Calculated properties

Sm2Cr7C3 (No. 65) | DFT-PBE | lattice parameter a 5.380 Å | unit cell dimension b 8.869 Å | c-axis length 12.74 Å
AlBN2 (No. 160), -0.5% axial strain in the [0001] direction | DFT (LDA) (remark: doubtful) | hole effective mass (harmonic mean over directions) 0.723 m_0